| formula | case | method | remark | Ga 2p BE shift vs. mean Ga BE of the defect-free film [eV] |
|---|---|---|---|---|
| amorphous Ga2O3 (a-Ga2O3) | Ga atom (neighbours O at 1.85, 1.89, 1.95 and 2.02 Å; H at 1.64 Å; nearest metal Ga at 3.17 Å; 1.64 Å from the defect) at interstitial H (charge -1; as H on metal; nearest metals Ga at 1.6 Å, Ga at 1.7 Å, Ga at 2.5 Å, Ga at 2.6 Å and Ga at 3.2 Å) | HSE06 ΔSCF on r2SCAN geometries | not checked against measurements; a learned potential made the glass; usually not the lowest form at this charge; without the cell's charged background, about 0.2 eV higher per unit of positive charge | -0.29 |
| amorphous In-Ga-O with In:Ga = 1:1 | Ga atom (neighbours O at 1.90, 1.96, 1.99 and 2.17 Å; H at 1.67 Å; nearest metal Ga at 3.05 Å; 1.67 Å from the defect) at an O vacancy holding one H (charge +1; as H on metal; the missing O was bonded to 1 In and 2 Ga; nearest metals Ga at 1.8 Å, Ga at 2.2 Å, In at 2.5 Å, Ga at 2.8 Å and In at 3.6 Å) | r2SCAN ΔSCF | not checked against measurements; a learned potential made the glass; without the cell's charged background, about 0.2 eV higher per unit of positive charge | 0.01 |
| amorphous InGaZnO4 of low density (4.75 g/cm³) | Ga atom (neighbours O at 1.81, 1.83 and 1.94 Å; H at 1.58 Å; nearest metal Zn at 3.06 Å; 1.58 Å from the defect) at an O vacancy holding one H (charge -1; as H on metal; the missing O was bonded to 1 In, 1 Ga and 1 Zn; nearest metals Zn at 1.6 Å, Ga at 2.0 Å, In at 2.5 Å, Ga at 3.2 Å and Zn at 3.7 Å) | LAK ΔSCF on r2SCAN geometries | not checked against measurements; a learned potential made the glass; metals trap two of the electrons, and in HSE06 such forms are almost never as stable as charge +1; without the cell's charged background, about 0.2 eV higher per unit of positive charge | -0.02 |
| amorphous In-Ga oxide (In:Ga = 3:1) | Ga atom (neighbours O at 1.82, 1.87, 2.06 and 2.34 Å; H at 1.55 Å; nearest metal Ga at 2.87 Å; 1.55 Å from the defect) at an O vacancy holding two H (charge 0; as two H on metals; the missing O was bonded to 1 In and 2 Ga; nearest metals Ga at 1.9 Å, Ga at 2.0 Å, In at 2.3 Å, In at 3.2 Å and Ga at 3.2 Å) | r2SCAN ΔSCF | not checked against measurements; a learned potential made the glass | 0.03 |